Calculated properties

Compound, Case, Theory, Remark, Result
otherwise H-passivated Ge(001)-2×1 surface, "reaction Si2H6(g) → SiH3* + SiH3* (dissociative adsorption) at the two atoms of one dimer (bare Ge and bare Ge), surface supercell of 2.56 nm²", transition-state theory on r2SCAN+rVV10, this method missed its lab check on barriers, log10 of the reaction rate per free site in s⁻¹ from the gas at 1 Torr and 300 °C 1.6; log10 of the reaction rate per free site in s⁻¹ from the gas at 1 Torr and 400 °C 1.6; log10 of the reaction rate per free site in s⁻¹ from the gas at 1 Torr and 500 °C 1.6; log10(k/s⁻¹) from the adsorbed state at 300 °C 8.7; log10(k/s⁻¹) from the adsorbed state at 400 °C 9.1; log10(k/s⁻¹) from the adsorbed state at 500 °C 9.5
Si(111) with a monolayer of H (one on each outermost Si atom), "etch step (*Si)GeH2F + H2O(g) → *SiH + GeH2F(OH)(g) (H2O breaking the last Ge-Si back bond), in-plane cell area of 1.15 nm²", transition-state theory on RPBE//r2SCAN+rVV10, r2SCAN+rVV10 missed its lab check on barriers, log10 of the reaction rate per free site in s⁻¹ from the gas phase at 1 Torr and 25 °C -25.2; log10 of the reaction rate per free site in s⁻¹ from the gas phase at 1 Torr and 250 °C -13.4; log10 of the reaction rate per free site in s⁻¹ from the gas phase at 1 Torr and 600 °C -7.0
Cl-terminated Si₀.₅Ge₀.₅(100)-(2×1) surface with one Cl per dimer atom, "etch step (*Si)2(*SiCl)GeCl + Cl2(g) → (*Si)2GeCl2 + *SiCl2 (Cl2 breaking the Ge-Si dimer bond), initial Ge site coordination: 1 Cl at 2.16 Å + 3 Si at 2.40/2.41/2.46 Å, A_cell = 1.22 nm²", transition-state theory on HSE06-D3(BJ)//r2SCAN+rVV10 with a ωB97M-V cluster correction, r2SCAN+rVV10 missed its lab check on barriers; a lower path may exist; one random arrangement of the alloy, log10 of the reaction rate per free site (s⁻¹) from the gas at 1 Torr and 25 °C -28.1; log10 of the reaction rate per free site (s⁻¹) from the gas at 1 Torr and 250 °C -15.1; log10 of the reaction rate per free site (s⁻¹) from the gas at 1 Torr and 600 °C -8.1; log10(k/s⁻¹) from the adsorbed state at 25 °C -21.0; log10(k/s⁻¹) from the adsorbed state at 250 °C -7.1
"bare Si₀.₇₅Ge₀.₂₅(001)-2×1 surface, epitaxially strained to silicon (−1.0%)", "reaction Si2H6(g) → Si2H5* + H* (dissociative adsorption; Si2H5 goes to the Ge atom and H to the Si atom) at the two atoms of one dimer (bare Si and bare Ge), surface supercell of 2.36 nm²", transition-state theory on rev-vdW-DF2//r2SCAN+rVV10, r2SCAN+rVV10 missed its lab check on barriers; one random arrangement of the alloy, log10 of the reaction rate per free site in s⁻¹ from the gas at 1 Torr and 400 °C 2.3; log10 of the reaction rate per free site in s⁻¹ from the gas at 1 Torr and 600 °C 2.0; log10 of the reaction rate per free site in s⁻¹ from the gas at 1 Torr and 800 °C 1.9; log10 of the reaction rate per free site in s⁻¹ from the gas at 1 Torr and 1000 °C 1.9; log10(k/s⁻¹) from the adsorbed state at 400 °C 9.0; log10(k/s⁻¹) from the adsorbed state at 600 °C 9.5
α-cristobalite SiO₂(101) with 4.9 single Si-OH groups per nm², "reaction OH* + aniline → NHPh* + H2O (surface group's replacement), surface supercell of 1.63 nm²", transition-state theory on HSE06-D3(BJ)//r2SCAN+rVV10, not checked against measurements, log10 of the reaction rate per free site in s⁻¹ from the gas at 1 Torr and 100 °C -13.5; log10 of the reaction rate per free site in s⁻¹ from the gas at 1 Torr and 200 °C -10.8; log10 of the reaction rate per free site in s⁻¹ from the gas at 1 Torr and 300 °C -8.9; log10 of the reaction rate per free site in s⁻¹ from the gas at 1 Torr and 400 °C -7.6; log10(k/s⁻¹) from the adsorbed state at 100 °C -11.6; log10(k/s⁻¹) from the adsorbed state at 200 °C -6.6
otherwise H-passivated 4H-SiC(0001̄) surface with bilayer-high steps, "reaction PH3(g) → PH2* + H* (dissociative adsorption) at two neighbouring atoms of a step's edge (bare Si and bare Si), surface supercell of 2.62 nm²", transition-state theory on RPBE//r2SCAN+rVV10, r2SCAN+rVV10 missed its lab check on barriers; a barrierless path may exist; a spin crossing wasn't calculated; a structure isn't fully relaxed; its electronic state is in doubt, log10 of the reaction rate per free site in s⁻¹ from the gas at 1 Torr and 1100 °C 1.6; log10 of the reaction rate per free site in s⁻¹ from the gas at 1 Torr and 1350 °C 1.9; log10 of the reaction rate per free site in s⁻¹ from the gas at 1 Torr and 1600 °C 2.0
β-Si₃N₄(0001) at surface densities of 6.0 Cl nm⁻² and 6.0 NH nm⁻², "etch step (*N)2(*NH)SiCl + HCl(g) → (*N)2SiCl2···*NH2 (HCl adding across the Si-N back bond (to *NH)), in-plane cell area of 1.50 nm²", transition-state theory on RPBE//r2SCAN+rVV10, r2SCAN+rVV10 missed its lab check on barriers, log10 of the reaction rate per free site in s⁻¹ from the gas phase at 1 Torr and 25 °C -42.1; log10 of the reaction rate per free site in s⁻¹ from the gas phase at 1 Torr and 250 °C -23.2; log10 of the reaction rate per free site in s⁻¹ from the gas phase at 1 Torr and 600 °C -13.1